Calculated properties

amorphous Al₂O₃/bixbyite In₂O₃(001) heterostructure containing a near-interface C_O center with extra H, 2.5 Å past interface 1 into the bixbyite In₂O₃ by r2SCAN (remark: one site in one model; one charge is only metastable; the passivant doesn't stay bonded at the defect; includes a wider rearrangement of the stack; an unsure charge correction; its depth differs with its charge; the same calculation in HSE06 missed its lab check) → E_V-referenced ε(+7/+5) of bixbyite In₂O₃ 2.08 eV, E_V-referenced ε(+7/+3) of bixbyite In₂O₃ 1.68 eV